At the DFT-r2SCAN level, Y₃Co₂ (Pnnm, orthorhombic) shows a maximum local magnetic moment of 1.47 μ_B, a net magnetization of 0.06 T, a spin polarization ratio at the Fermi energy (absolute value) of 22 % and a FM stabilisation energy against the most favourable competing order of -23 meV per magnetic atom.